First-principles data

NbMo₃SSe₇ (space group P3m1) was studied in rev-vdW-DF2, where its average DOS within approximately ±0.4 eV of the Fermi level equals 0.215 states/eV per atom. The (100) surface plane of CaMnAsH (space group P4/nmm) (5.7 Å slab) was studied in PBEsol+DMFT, where its highest long-lived on-site d-electron moment in the paramagnetic (PM) phase equals 3.261 μ_B and its largest instantaneous d-shell magnetic moment equals 3.453 μ_B. Within DFT-HSE06, Ca₃ScTi₂O₉ (space group P-3m1) is found to have a calculated band gap of 0.0 eV. Within HSEsol, the (100) surface plane of RhNi₃ (space group I4/mmm) (3.5 Å slab) (remark: doubtful: the cells may be in different spin or electronic states, so their differences needn't come from the stated change) is found to have a magnetization M of 1.0 μ_B/atom. The (11-20) surface plane of Ti₆NO₂ (space group P-31m) (10.2 Å slab) was studied in DFT-r2SCAN, where its E_vac − E_F equals 3.5 eV. Within DFT-r2SCAN, a neutral Cd antisite on the Al site (site 1 of 2) in CdAl₂SnO₆ (space group R3) (40 atoms per supercell) is found to have a total spin magnetic moment of the cell of 1 μ_B and a maximum local spin moment of 0.126 μ_B. The (001) surface plane of YZn₂Ge₂ (space group Cmcm) (4.0 Å slab) was studied in mBEEF (remark: doubtful), where its E_vac − E_F equals 4.4 eV. Within DFT-r2SCAN, a substitutional Pb impurity at the Zr site (site 2 of 2) in Zr₃SiO (space group Cmcm) (Pb doping level: 5.56%) is found to have an average DOS within approximately ±0.4 eV of the Fermi level of 0.434 states/eV per atom.